Calculated properties

* CoPtNi3 (I4mm): MACE-MPA-0 (machine-learned potential) C44 122.3 GPa, Poisson's ratio ν_H in the Hill approximation 0.310, polycrystalline longitudinal sound velocity 5.374 km s⁻¹, polycrystalline shear wave velocity 2.822 km s⁻¹, θ_D^el 408.9 K
* BiSc4Se3 (I4/mmm, tetragonal): PET-OMat-S (machine-learned potential) C44 20.19 GPa, frequency of the highest optical mode at Γ in the computed cell 267.0 cm⁻¹, Poisson's ratio ν_H in the Hill approximation 0.294, polycrystalline longitudinal sound velocity 4.493 km s⁻¹, polycrystalline shear wave velocity 2.425 km s⁻¹, θ_D^el 285.9 K
* Ir3Ti4 (P63/m, hexagonal): PET-OMAD-S (machine-learned potential) C44 56.94 GPa, Poisson's ratio ν_H in the Hill approximation 0.341, polycrystalline longitudinal sound velocity 4.822 km s⁻¹, polycrystalline shear wave velocity 2.370 km s⁻¹, θ_D^el 320.7 K
* Al2CoHf2Ir2Ni (P-4m2, tetragonal): PET-OMat-S (machine-learned potential) C44 76.97 GPa, Poisson's ratio ν_H in the Hill approximation 0.374
* Al6Cu7 (R-3m, rhombohedral): EAM (force field) C44 16.02 GPa, Poisson's ratio ν_H in the Hill approximation 0.381, polycrystalline longitudinal sound velocity 5.073 km s⁻¹, polycrystalline shear wave velocity 2.223 km s⁻¹, θ_D^el 306.6 K
* AsCsZn (P4/nmm, tetragonal): DFT-PBEsol C44 11.35 GPa, Poisson's ratio ν_H in the Hill approximation 0.184, polycrystalline longitudinal sound velocity 2.633 km s⁻¹, polycrystalline shear wave velocity 1.639 km s⁻¹, θ_D^el 177.9 K
* Bi2Sr3 (R-3, rhombohedral): PET-OMat-S (machine-learned potential) C44 15.15 GPa, Poisson's ratio ν_H in the Hill approximation 0.248
* Ga2Pb7 (P-31m, trigonal): PET-MAD-S 1.6 (machine-learned potential) C44 5.24 GPa, frequency of the highest optical mode at Γ in the computed cell 91.76 cm⁻¹, Poisson's ratio ν_H in the Hill approximation 0.447, polycrystalline longitudinal sound velocity 2.222 km s⁻¹, polycrystalline shear wave velocity 0.689 km s⁻¹, θ_D^el 75.95 K
* Ba2HfS2Se2 (I4/mmm, tetragonal): PET-OMat-S (machine-learned potential) C44 18.06 GPa, Poisson's ratio ν_H in the Hill approximation 0.279, polycrystalline longitudinal sound velocity 4.015 km s⁻¹, polycrystalline shear wave velocity 2.222 km s⁻¹, θ_D^el 239.1 K
* I6KLaNa2 (R3, rhombohedral): MACE-MPA-0 (machine-learned potential) C44 4.98 GPa, Poisson's ratio ν_H in the Hill approximation 0.334, polycrystalline longitudinal sound velocity 2.218 km s⁻¹, polycrystalline shear wave velocity 1.107 km s⁻¹, θ_D^el 104.0 K
* AuBiIn (P63mc, hexagonal): PET-OMat-S (machine-learned potential) C44 9.26 GPa, Poisson's ratio ν_H in the Hill approximation 0.398, polycrystalline longitudinal sound velocity 2.511 km s⁻¹, polycrystalline shear wave velocity 1.036 km s⁻¹, θ_D^el 115.3 K
* AuPt3Sb8 (R-3, rhombohedral): PET-OMat-S (machine-learned potential) C44 47.98 GPa, Poisson's ratio ν_H in the Hill approximation 0.304, polycrystalline longitudinal sound velocity 3.927 km s⁻¹, polycrystalline shear wave velocity 2.083 km s⁻¹, θ_D^el 240.0 K
* AsTe3Y4 (I4/mmm, tetragonal): PET-OMat-S (machine-learned potential) C44 13.56 GPa, Poisson's ratio ν_H in the Hill approximation 0.309, polycrystalline longitudinal sound velocity 4.039 km s⁻¹, polycrystalline shear wave velocity 2.122 km s⁻¹, θ_D^el 231.6 K
* FePd8 (I4/mmm): MEAM (force field) C44 68.90 GPa, Poisson's ratio ν_H in the Hill approximation 0.381, polycrystalline longitudinal sound velocity 4.649 km s⁻¹, polycrystalline shear wave velocity 2.040 km s⁻¹, θ_D^el 281.1 K
* ordered Cd0.8Hg0.2Te (I-4m2, tetragonal): MACE-MPA-0 (machine-learned potential) C44 17.91 GPa, Poisson's ratio ν_H in the Hill approximation 0.338, polycrystalline longitudinal sound velocity 2.939 km s⁻¹, polycrystalline shear wave velocity 1.456 km s⁻¹, θ_D^el 146.2 K
* La2Ni2Sn (P4/mbm, tetragonal): PET-OMat-S (machine-learned potential) C44 27.56 GPa, Poisson's ratio ν_H in the Hill approximation 0.359, polycrystalline longitudinal sound velocity 3.539 km s⁻¹, polycrystalline shear wave velocity 1.658 km s⁻¹, θ_D^el 196.7 K